1. rhombohedral NbV2C2 (space group R-3m): r2SCAN maximum ρλ over the transport axes 10.7 ×10⁻¹⁶ Ω m²
2. monoclinic KLuP2O7 (space group P21/c): r2SCAN electron DOS effective mass 0.54 m0, effective density of states in the conduction band at 300 K 9.9e+18 cm^-3, energy separation between the two lowest conduction bands 1.13 eV, hole eff. mass 11 m0, effective hole mass for density of states calculations 7.8 m0, effective density of states in the valence band at 300 K 5.5e+20 cm^-3